crystal	symmetry	case	theory	remark	result
NpK<sub>2</sub>Br<sub>2</sub>Cl<sub>4</sub>	I4/mmm	-	r2SCAN+U	-	energy above hull 36 meV/atom; density 3.51 g/cm³
Ti<sub>3</sub>B<sub>2</sub>	P4/mbm	-	r²SCAN	-	elastic constant (C11) 372 GPa; elastic constant (C12) 87.3 GPa; elastic constant (C13) 100 GPa; elastic constant (C33) 291 GPa; elastic constant (C44) 150 GPa; elastic constant (C66) 142 GPa
MoMgNa<sub>2</sub>O<sub>4</sub>	P2/m	-	r2SCAN+U	-	hole mass (along b) 2.1 m_e; hole mass (at 7° from a) 2.3 m_e; hole mass (at 7° from the normal to the ab plane) 8.6 m_e
Li<sub>2</sub>MnVP<sub>2</sub>O<sub>8</sub>F<sub>2</sub>	P-1	-	r2SCAN+U	-	field gradient Vzz (Li) 0.128 ×10²¹ V/m²; field gradient's asymmetry (Li) 0.31; quadrupole coupling size (Li) 0.124 MHz; highest NQR line (Li) 0.063 MHz; field gradient Vzz (Mn) -2.57 ×10²¹ V/m²; field gradient's asymmetry (Mn) 0.85
SrPt2As2	P4/nmm	-	r²SCAN	-	colour CIELAB (L*) 74; colour CIELAB (a*) 2; colour CIELAB (b*) 12; colour CIELAB (C*) 12
K<sub>3</sub>BP<sub>2</sub>	C2/c	-	r2SCAN+rVV10	-	elastic constant (C46) 3.6 GPa
Sn<sub>3</sub>GaPt<sub>2</sub>Sr<sub>2</sub>	Cm	-	r²SCAN	-	nearest neighbours (Pt–Ga) 2.63 Å; nearest neighbours (Pt–Sn) 2.73 Å; nearest neighbours (Sr–Pt) 3.16 Å
Ag<sub>2</sub>S<sub>2</sub>O<sub>7</sub>	P-1	-	r2SCAN shifted to the HSE06 gap	-	onset of direct absorption at 1 per μm 5.28 eV; calculated onset above band gap 0.84 eV; onset of direct absorption at 10 per μm 7.46 eV; direct absorption at 589 nm 0.00 per μm; efficiency of an ideal solar cell 0.5 μm thick by direct absorption 0.0 %
Ga<sub>5</sub>OsU	P4/mmm	-	r²SCAN	-	density 10.1 g/cm³
C<sub>2</sub>H<sub>7</sub>N<sub>4</sub>O<sub>5</sub>PZn	P2<sub>1</sub>/c	-	r2SCAN+rVV10	-	shear modulus 16.0 GPa; Young's modulus 42.0 GPa; Poisson ratio 0.32; density 2.51 g/cm³; hydrostatic bulk modulus 36.7 GPa; universal anisotropy index 1.1
AuAg<sub>2</sub>Sb	P4/mmm	-	r²SCAN	-	electrons per atom (filled shells, Ag 4d) 9.9; band centre from the Fermi level (filled shells, Ag 4d) -4.90 eV; electrons per atom (filled shells, Au 5d) 9.7; band centre from the Fermi level (filled shells, Au 5d) -4.63 eV; electrons per atom (filled shells, Sb 5s) 1.8; band centre from the Fermi level (filled shells, Sb 5s) -9.48 eV
Rh<sub>2</sub>CoO<sub>4</sub>	Fd-3m	-	HSE	-	calculated band gap 2.7 eV
Ag2Zn2Ga3	C2/m	-	r²SCAN	-	plasma frequency 7.34 eV; rms Fermi velocity 11.5 ×10⁵ m/s; resistivity times mean free path 11.1 ×10⁻¹⁶ Ω m²; lowest plasma frequency 5.60 eV; highest plasma frequency 8.12 eV; resistivity times mean free path along best axis 9.38 ×10⁻¹⁶ Ω m²
K9Eu3Si12O32F2	P-1	-	r²SCAN	-	magnetisation 0.079 T
PuGaIn<sub>2</sub>Br<sub>6</sub>	R3	-	r2SCAN+rVV10 shifted to the HSE06 gap	-	refractive index at long wavelengths 2.02; electronic permittivity 4.09; refractive index at 589 nm 2.09; birefringence at long wavelengths 0.059; birefringence at 589 nm 0.067; onset of direct absorption at 1 per μm 2.86 eV
NpEuBa<sub>2</sub>O<sub>6</sub>	P-1	237Np Mössbauer spectroscopy	r²SCAN	-	mean isomer shift against NpAl2 -49 mm/s
AlHfPd<sub>2</sub>	P6<sub>3</sub>/mmc	-	r²SCAN	-	bulk modulus 166 GPa
Al<sub>9</sub>Rh<sub>2</sub>Y<sub>3</sub>	Immm	-	r²SCAN	-	colour CIELAB (L*) 79; colour CIELAB (a*) 2; colour CIELAB (b*) 4; colour CIELAB (C*) 4
HfAuAl	P-62m	-	r²SCAN	-	states at the Fermi level per eV per atom of its element (Hf 5d) 0.53; states at the Fermi level per eV per atom of its element (Au 5d) 0.090; states at the Fermi level per eV per atom of its element (Al 3p) 0.11
Rh<sub>5</sub>NiMg<sub>6</sub>	Immm	-	r²SCAN	-	formation energy -0.4 eV/atom
TaGaPtO<sub>6</sub>	P4<sub>2</sub>nm	-	r²SCAN	-	mean Bader charge (Pt) 1.72 e; mean Bader charge (Ga) 2.05 e; mean Bader charge (Ta) 3.06 e; mean Bader charge (O) -1.14 e
PtCa<sub>2</sub>GeSi<sub>2</sub>	Fmmm	-	r²SCAN	-	wavelength (dip in reflectance) 440 nm; reflectance (dip in reflectance) 40 %
C8H8ClN3O5Ru	P-1	-	r2SCAN+rVV10 shifted to the HSE06 gap	-	refractive index at 589 nm (at 40° from c) 1.79; refractive index at 589 nm (at 49° from b) 1.90; refractive index at 589 nm (at 36° from a) 2.09
Pd<sub>2</sub>Rh<sub>4</sub>Sc<sub>2</sub>B	I4/mmm	-	r²SCAN	-	quadrupole coupling size (B) 0.564 MHz; highest NQR line (B) 0.282 MHz
ScCdF<sub>5</sub>	C2/c	-	r²SCAN	-	nearest neighbours (Sc–F) 1.98 Å; nearest neighbours (Cd–F) 2.14 Å
C<sub>10</sub>H<sub>16</sub>Br<sub>2</sub>N<sub>2</sub>O<sub>2</sub>S	P-1	-	r2SCAN+rVV10	-	nearest neighbours (C–H) 1.08 Å; nearest neighbours (C–O) 1.23 Å; nearest neighbours (C–N) 1.35 Å; nearest neighbours (C–S) 1.81 Å; nearest neighbours (C–Br) 1.97 Å; nearest neighbours (H–Br) 2.51 Å
NiMgY<sub>3</sub>	P2<sub>1</sub>/m	-	r²SCAN	-	resistivity times mean free path along worst axis 67.3 ×10⁻¹⁶ Ω m²
ZnAs<sub>4</sub>	P2<sub>1</sub>/c	-	r²SCAN	-	electrons per atom (filled shells, Zn 3d) 10; band centre from the Fermi level (filled shells, Zn 3d) -7.50 eV; electrons per atom (filled shells, As 4s) 1.7; band centre from the Fermi level (filled shells, As 4s) -11.30 eV; electrons per atom (filled shells, As 4p) 3.5; band centre from the Fermi level (filled shells, As 4p) -3.92 eV
LaMg5Zn2	Immm	-	r²SCAN	metallic, and in good metals electrons carry most of the heat	bulk over shear modulus 1.80; longitudinal sound speed 4.81 km/s; transverse sound speed 2.72 km/s; mean sound speed 3.02 km/s; Debye temperature 317 K; minimum lattice thermal conductivity 0.71 W/(m K)
CuNb<sub>2</sub>Si<sub>2</sub>	Immm	-	r²SCAN	-	calculated band gap 0.0 eV
Zn<sub>5</sub>Hf<sub>4</sub>Sc	P4/mmm	-	r²SCAN	-	interband ε2 (0.5 eV) 26; interband ε2 (0.75 eV) 28; interband ε2 (1 eV) 26; interband ε2 (1.25 eV) 26; interband ε2 (1.5 eV) 27; interband ε2 (2 eV) 26
GaRhZr<sub>4</sub>	I422	-	r²SCAN	-	calculated band gap 0.0 eV